crystal & symmetry & system & functional & result \\
\hline
2H delafossite CuCrO$_{2}$ & - & (11$\bar{2}$0) surface plane, terminated by CuCrO$_{2}$ over CuCrO$_{2}$ & r2SCAN+U & surface relaxation Δz of the outer Cr atoms (relative to the slab center, outward positive) -0.17 Å; surface relaxation Δz of the outer O atoms (relative to the slab center, outward positive) -0.05 Å; surface relaxation Δz of the outer Cu atoms (relative to the slab center, outward positive) -0.18 Å \\
MgZrF6 & Fm-3m & (100) surface, ending in half a plane of F over MgZrF4 & r2SCAN & surface relaxation Δz of the outer F atoms (relative to the slab center, outward positive) 0.04 Å \\
LaAg$_{3}$Al$_{2}$ & P6/mmm & (0001) surface plane, terminated by a half-occupied layer of Ag over LaAl$_{2}$ & r2SCAN & surface relaxation Δz of the outer Ag atoms (relative to the slab center, outward positive) -0.40 Å \\
BaAgBi & P6$_{3}$/mmc & (0001) surface plane, terminated by a half-occupied layer of Ba over AgBi & r2SCAN+rVV10 & surface relaxation Δz of the outer Ba atoms (relative to the slab center, outward positive) -0.41 Å \\
Ge$_{3}$Sb$_{4}$O$_{12}$ & I$\bar{4}$3d & (110) surface plane, terminated by O over a half-occupied layer of Sb, O and Ge & r2SCAN & surface relaxation Δz of the outer O atoms (relative to the slab center, outward positive) -0.29 Å \\
MgAg2In & Fm-3m & (110) surface, ending in MgAg2In over MgAg2In & r2SCAN & surface relaxation Δz of the outer Ag atoms (relative to the slab center, outward positive) -0.02 Å; surface relaxation Δz of the outer Mg atoms (relative to the slab center, outward positive) 0.04 Å; surface relaxation Δz of the outer In atoms (relative to the slab center, outward positive) 0.22 Å \\
Y$_{3}$C & Immm & (013) surface plane, terminated by a half-occupied layer of Y over Y and C & r2SCAN+rVV10 & surface relaxation Δz of the outer Y atoms (relative to the slab center, outward positive) -0.23 Å \\
SbSe$_{2}$ & C2/m & (31$\bar{2}$) surface plane, terminated by Se over Se, Se and SbSe & r2SCAN+rVV10 & surface relaxation Δz of the outer Se atoms (relative to the slab center, outward positive) 0.01 Å \\
SrMnAsF & P4/nmm & (101) surface, ending in Sr over MnF & r2SCAN & surface relaxation Δz of the outer Sr atoms (relative to the slab center, outward positive) -0.27 Å \\
Y$_{2}$ZrS$_{5}$ & Pnma & (001) surface plane, terminated by S over 3 S & r2SCAN & surface relaxation Δz of the outer S atoms (relative to the slab center, outward positive) 0.05 Å \\
HfNiPtCu & I$\bar{4}$m2 & (112) surface plane, terminated by HfNiPtCu over HfNiPtCu & r2SCAN & surface relaxation Δz of the outer Pt atoms (relative to the slab center, outward positive) -0.01 Å; surface relaxation Δz of the outer Cu atoms (relative to the slab center, outward positive) 0.02 Å; surface relaxation Δz of the outer Ni atoms (relative to the slab center, outward positive) -0.09 Å; surface relaxation Δz of the outer Hf atoms (relative to the slab center, outward positive) -0.04 Å \\
Mg$_{4}$Ni & I4/m & (310) surface plane, terminated by Mg over Mg and Ni & r2SCAN & surface relaxation Δz of the outer Mg atoms (relative to the slab center, outward positive) -0.07 Å \\
Zr6CuTe2 & P-62m & (10-10) surface, ending in Zr over Te & r2SCAN & surface relaxation Δz of the outer Zr atoms (relative to the slab center, outward positive) -0.35 Å \\
Er$_{2}$Mo$_{2}$C$_{3}$ & C2/m & (31$\bar{1}$) surface plane, terminated by Mo over Er$_{2}$C$_{3}$ & r2SCAN & surface relaxation Δz of the outer Mo atoms (relative to the slab center, outward positive) -0.27 Å \\
MgFeAlO$_{4}$ & P4$_{1}$22 & (100) surface plane, terminated by a half-occupied layer of Fe over 2 O & r2SCAN+U & surface relaxation Δz of the outer Fe atoms (relative to the slab center, outward positive) -0.24 Å \\
Mo$_{2}$C & Pbcn & (010) surface plane, terminated by Mo$_{2}$C over Mo$_{2}$C & r2SCAN & surface relaxation Δz of the outer C atoms (relative to the slab center, outward positive) 0.05 Å; surface relaxation Δz of the outer Mo atoms (relative to the slab center, outward positive) -0.13 Å \\
ZrTi$_{2}$N$_{4}$ & Cmcm & (130) surface plane, terminated by ZrN over 2 N & r2SCAN & surface relaxation Δz of the outer Zr atoms (relative to the slab center, outward positive) -0.22 Å; surface relaxation Δz of the outer N atoms (relative to the slab center, outward positive) 0.10 Å \\
Ba$_{3}$Mo$_{2}$O$_{2}$(PO$_{4}$)$_{4}$ & P$\bar{1}$ & (01$\bar{1}$) surface plane, terminated by O (out of BaO$_{2}$P) over O, BaOP (out of BaO$_{2}$P) and 2 O & r2SCAN+U & surface relaxation Δz of the outer O atoms (relative to the slab center, outward positive) -0.34 Å \\
Li$_{3}$AuS$_{2}$ & Ibam & (010) surface plane, terminated by Li over S & r2SCAN & surface relaxation Δz of the outer Li atoms (relative to the slab center, outward positive) -0.40 Å \\
PdSiS$_{3}$ & C2/m & (20$\bar{1}$) surface plane, terminated by S over Pd & r2SCAN+rVV10 & surface relaxation Δz of the outer S atoms (relative to the slab center, outward positive) 0.02 Å \\
PbVO3Cl & Pnma & (101) surface, ending in Cl over Pb, Cl, O and Pb & r2SCAN+rVV10 & surface relaxation Δz of the outer Cl atoms (relative to the slab center, outward positive) 0.20 Å \\
Ba4ErRu3O12 & Cm & (010) surface, ending in half a plane of O over half a plane of O and Ba4ErRu3O4 & r2SCAN & surface relaxation Δz of the outer O atoms (relative to the slab center, outward positive) -0.44 Å \\
orthorhombic Ag$_{8}$SnSe$_{6}$ & - & (110) surface plane, terminated by Se over Ag, Ag and Ag & r2SCAN & surface relaxation Δz of the outer Se atoms (relative to the slab center, outward positive) -0.13 Å \\
YAg$_{2}$Si$_{2}$ & I4/mmm & (001) surface plane, terminated by a half-occupied layer of Ag over Si & r2SCAN & surface relaxation Δz of the outer Ag atoms (relative to the slab center, outward positive) -0.48 Å \\
Ba$_{5}$P$_{5}$I$_{3}$ & C2/m & (001) surface plane, terminated by I over Ba, P and P & r2SCAN+rVV10 & surface relaxation Δz of the outer I atoms (relative to the slab center, outward positive) 0.14 Å \\
theta-Ni$_{2}$Si & P6$_{3}$/mmc & (0001) surface plane, terminated by a half-occupied layer of Ni over NiSi & r2SCAN & surface relaxation Δz of the outer Ni atoms (relative to the slab center, outward positive) -0.25 Å \\
spinel Y$_{2}$MgSe$_{4}$ & - & (110) surface plane, terminated by a half-occupied layer of YSe$_{2}$ over YMgSe$_{2}$ & r2SCAN+rVV10 & surface relaxation Δz of the outer Y atoms (relative to the slab center, outward positive) -0.29 Å \\
Ga$_{4}$Al$_{5}$ & Cmmm & (010) surface plane, terminated by Ga$_{2}$Al over 3 Al & r2SCAN & surface relaxation Δz of the outer Al atoms (relative to the slab center, outward positive) -0.01 Å; surface relaxation Δz of the outer Ga atoms (relative to the slab center, outward positive) 0.15 Å \\
MnPdSi & P$\bar{6}$2m & (10$\bar{1}$0) surface plane, terminated by Mn over Si & r2SCAN & surface relaxation Δz of the outer Mn atoms (relative to the slab center, outward positive) -0.17 Å \\
TbAgAs$_{2}$ & Pnma & (001) surface plane, terminated by As over TbAgAs & r2SCAN & surface relaxation Δz of the outer As atoms (relative to the slab center, outward positive) -0.34 Å \\
clinopyroxene CaFeGe$_{2}$O$_{6}$ & - & (010) surface plane, terminated by 2 O over Ca & r2SCAN+U & surface relaxation Δz of the outer O atoms (relative to the slab center, outward positive) -0.01 Å \\
KYGeS4 & #4 & (001) surface plane, outermost layer K, subsurface S & r2SCAN+rVV10 & surface relaxation Δz of the outer K atoms (relative to the slab center, outward positive) -0.20 Å \\